DFT results

compound & space group & system & method & remark & result \\
\hline
trigonal HgGeTe & P3m1, #156 & Ga at the Hg position, with 16.7% gallium & DFT (LDA) & - & DOS within ~0.4 eV of EF 0.334 states/eV per atom \\
TiVO3 & R32 & - & DFT-PBEsol & not the ground state & DOS within ~0.4 eV of EF 0.560 states/eV per atom; spin polarization near the Fermi level 32.91 %; highest spin magnetic moment among all atomic sites 1.203 Bohr magnetons \\
tetragonal barium magnesium platinum silicide BaMg2PtSi & I4mm, #107 & - & DFT-HSE06 & - & DOS within ~0.4 eV of EF 0.321 states/eV per atom \\
trigonal HfZrSe2Te2 & P-3m1, #164 & Bi at the Se position (next to 3 Hf), 1/16 substitution & r2SCAN+D3(BJ) & - & DOS within ~0.4 eV of EF 0.199 states/eV per atom \\
L12 titanium trialuminide & - & - & DFT-HSE06 & - & DOS within ~0.4 eV of EF 0.449 states/eV per atom \\
tetragonal intermetallic TaPt12Al3 & P4/mmm, #123 & neutral missing Al atom (site 2 of 2), supercell of 32 atoms & r2SCAN+SOC & - & DOS within ~0.4 eV of EF 0.545 states/eV per atom \\
tetragonal ordered CuGa0.5Al1.5 & P-4m2, #115 & neutral missing Al atom (site 2 of 3), supercell of 48 atoms & r2SCAN+SOC & - & DOS within ~0.4 eV of EF 0.323 states/eV per atom \\
trigonal intermetallic Ti2AgAl3 & P3m1, #156 & - & DFT-r2SCAN & - & DOS within ~0.4 eV of EF 0.635 states/eV per atom \\
monoclinic chromium selenide Cr7Se8 & C2/m, #12 & - & mBEEF & - & DOS within ~0.4 eV of EF 0.455 states/eV per atom; spin polarization near the Fermi level 9.10 %; highest spin magnetic moment among all atomic sites 3.578 Bohr magnetons \\
tetragonal Sr2Pd4PSb3 & P-4m2, #115 & Cd at the Sb position (4-fold site), 1/12 substitution & DFT-r2SCAN & - & DOS within ~0.4 eV of EF 0.465 states/eV per atom \\
tetragonal intermetallic Ag5Cu3 & P4mm, #99 & Fe at the Cu position (site 1 of 3), 1/12 substitution & DFT-PBEsol & - & DOS within ~0.4 eV of EF 0.367 states/eV per atom; spin polarization near the Fermi level -23.16 %; net spin magnetic moment per cell 2.766 Bohr magnetons; highest spin magnetic moment among all atomic sites 2.832 Bohr magnetons \\
PdCoO2 delafossite & - & Sb at the Pd position, 1/7 substitution & DFT-r2SCAN & - & DOS within ~0.4 eV of EF 0.261 states/eV per atom \\